First-principles data

[r2SCAN] SrRuZnGa2 (space group P4/mmm): Fermi-level DOS projected onto Sr 4d orbitals (per eV per Sr atom) = 0.60, Fermi-level DOS projected onto Ru 4d orbitals (per eV per Ru atom) = 0.32, Fermi-level DOS projected onto Zn 3d orbitals (per eV per Zn atom) = 0.007, Fermi-level DOS projected onto Ga 4s orbitals (per eV per Ga atom) = 0.010, Fermi-level DOS projected onto Ga 4p orbitals (per eV per Ga atom) = 0.21
[r2SCAN] Sn3Ti5 (space group P6_3/mcm, No. 193): Fermi-level DOS projected onto Ti 3d orbitals (per eV per Ti atom) = 0.99, Fermi-level DOS projected onto Sn 5s orbitals (per eV per Sn atom) = 0.003, Fermi-level DOS projected onto Sn 5p orbitals (per eV per Sn atom) = 0.062
[r2SCAN] Pt4Rh4Ti (space group Cm, No. 8): Fermi-level DOS projected onto Ti 3d orbitals (per eV per Ti atom) = 0.37, Fermi-level DOS projected onto Rh 4d orbitals (per eV per Rh atom) = 1.26, Fermi-level DOS projected onto Pt 5d orbitals (per eV per Pt atom) = 0.81
[r2SCAN] BaCa4Ge3 (space group P4/mmm, No. 123): Fermi-level DOS projected onto Ba 5d orbitals (per eV per Ba atom) = 0.19, Fermi-level DOS projected onto Ca 3d orbitals (per eV per Ca atom) = 0.30, Fermi-level DOS projected onto Ge 4s orbitals (per eV per Ge atom) = 0.015, Fermi-level DOS projected onto Ge 4p orbitals (per eV per Ge atom) = 0.38
[r2SCAN] Al9FeSr (space group P6_3/mmc, No. 194): Fermi-level DOS projected onto Sr 4d orbitals (per eV per Sr atom) = 0.14, Fermi-level DOS projected onto Fe 3d orbitals (per eV per Fe atom) = 0.41, Fermi-level DOS projected onto Al 3p orbitals (per eV per Al atom) = 0.22
[r²SCAN+rVV10] Fe3Te2 (space group Ibam, No. 72): Fermi-level DOS projected onto Fe 3d orbitals (per eV per Fe atom) = 0.41, Fermi-level DOS projected onto Te 5s orbitals (per eV per Te atom) = 0.006, Fermi-level DOS projected onto Te 5p orbitals (per eV per Te atom) = 0.45
[r2SCAN] AuGdZn2 (space group Cmcm, No. 63): Fermi-level DOS projected onto Gd 5d orbitals (per eV per Gd atom) = 1.26, Fermi-level DOS projected onto Gd 4f orbitals (per eV per Gd atom) = 0.063, Fermi-level DOS projected onto Au 5d orbitals (per eV per Au atom) = 0.077, Fermi-level DOS projected onto Zn 3d orbitals (per eV per Zn atom) = 0.011
[r2SCAN] Ba2MgO6Sb (space group Fm-3m, No. 225): Fermi-level DOS projected onto Ba 5d orbitals (per eV per Ba atom) = 0.043, Fermi-level DOS projected onto Sb 5s orbitals (per eV per Sb atom) = 0.00, Fermi-level DOS projected onto Sb 5p orbitals (per eV per Sb atom) = 0.012, Fermi-level DOS projected onto O 2p orbitals (per eV per O atom) = 0.83
[r2SCAN] Ti3Co4Cu (space group R-3m): Fermi-level DOS projected onto Ti 3d orbitals (per eV per Ti atom) = 0.47, Fermi-level DOS projected onto Co 3d orbitals (per eV per Co atom) = 0.24, Fermi-level DOS projected onto Cu 3d orbitals (per eV per Cu atom) = 0.14
[r2SCAN] La5CoIn (space group P4/mmm): Fermi-level DOS projected onto La 5d orbitals (per eV per La atom) = 1.19, Fermi-level DOS projected onto La 4f orbitals (per eV per La atom) = 0.13, Fermi-level DOS projected onto Co 3d orbitals (per eV per Co atom) = 0.56, Fermi-level DOS projected onto In 5s orbitals (per eV per In atom) = 0.027, Fermi-level DOS projected onto In 5p orbitals (per eV per In atom) = 0.34
[r2SCAN] Rh2V3 (space group I4/mmm, No. 139): Fermi-level DOS projected onto V 3d orbitals (per eV per V atom) = 1.02, Fermi-level DOS projected onto Rh 4d orbitals (per eV per Rh atom) = 0.98
[r2SCAN] ordered Hf0.25Zr0.75Pd (space group Pm, No. 6): Fermi-level DOS projected onto Hf 5d orbitals (per eV per Hf atom) = 0.94, Fermi-level DOS projected onto Zr 4d orbitals (per eV per Zr atom) = 1.10, Fermi-level DOS projected onto Pd 4d orbitals (per eV per Pd atom) = 0.15
[r2SCAN] copper gallium oxide (CuGaO2) (space group I-42d, No. 122): Fermi-level DOS projected onto Cu 3d orbitals (per eV per Cu atom) = 0.57, Fermi-level DOS projected onto Ga 4s orbitals (per eV per Ga atom) = 0.005, Fermi-level DOS projected onto Ga 4p orbitals (per eV per Ga atom) = 0.008, Fermi-level DOS projected onto O 2p orbitals (per eV per O atom) = 0.055
[r2SCAN] EuPtSi (space group P213): Fermi-level DOS projected onto Eu 5d orbitals (per eV per Eu atom) = 0.17, Fermi-level DOS projected onto Eu 4f orbitals (per eV per Eu atom) = 1.05, Fermi-level DOS projected onto Pt 5d orbitals (per eV per Pt atom) = 0.072, Fermi-level DOS projected onto Si 3p orbitals (per eV per Si atom) = 0.15
[r2SCAN] La4RhSi3 (space group Pmm2, No. 25): Fermi-level DOS projected onto La 5d orbitals (per eV per La atom) = 0.80, Fermi-level DOS projected onto La 4f orbitals (per eV per La atom) = 0.10, Fermi-level DOS projected onto Rh 4d orbitals (per eV per Rh atom) = 0.43, Fermi-level DOS projected onto Si 3p orbitals (per eV per Si atom) = 0.36
[r2SCAN] Ti3TaC (space group C2/m): Fermi-level DOS projected onto Ti 3d orbitals (per eV per Ti atom) = 1.23, Fermi-level DOS projected onto Ta 5d orbitals (per eV per Ta atom) = 0.85, Fermi-level DOS projected onto C 2p orbitals (per eV per C atom) = 0.10